Simulation summary

Ni on Si's site in zinc-blende SiGe (space group F-43m) (an ordered alloy, charge -1, spin 1/2, about Cs symmetry) was studied in r2SCAN on HSE06 geometries (remark: not the lowest state that a search found; not HSE06's ground state), where its total spin-up minus spin-down population of the Ge atoms equals 0.24 electrons, its total spin-up minus spin-down population of the Ni atoms equals 0.58 electrons and its total spin-up minus spin-down population of the Si atoms equals 0.18 electrons. The point defect $\mathrm{Y_{Ge}}$ in alpha-quartz GeO$_2$ (charge +1, spin 1, about C1 symmetry) was studied in PBEsol on HSE06 geometries (remark: a lower, rearranged state exists; the ground state is unsure), where its total spin-up minus spin-down population of the Ge atoms equals -0.01 electrons, its total spin-up minus spin-down population of the O atoms equals 2.02 electrons and its total spin-up minus spin-down population of the Y atoms equals -0.01 electrons.